Ba3ZrTi2O9 (Pmm2), +3.6% biaxial strain in the (001) plane, other dimensions held / PBE / mean electron effective mass: 0.84 electron masses
rhombohedral LiNaNbS6Ta (R3) / PBE / mean electron effective mass: 0.53 electron masses
orthorhombic AsOsP (Pmn2_1) / PBEsol / mean electron effective mass: 0.73 electron masses
monoclinic CdHgMg3SSe4 (Pm), (001) plane strained biaxially by -1.2% / PBE / mean electron effective mass: 0.12 electron masses
h-BN (P6_3/mmc), ε_[1-100] = +1.6%, uniaxial / non-SCC DFTB+LJ (tight binding) / mean electron effective mass: 0.59 electron masses
tetragonal MgO2Sn (P4/nmm) / LDA / mean electron effective mass: 0.58 electron masses
In2GaAl4P7 (Imm2), -1% biaxial strain in the (001) plane / PBE / mean electron effective mass: 0.35 electron masses
Mg4ZnCdO6 (Pm), -0.5% biaxial strain in the (001) plane / mBJ / mean electron effective mass: 0.40 electron masses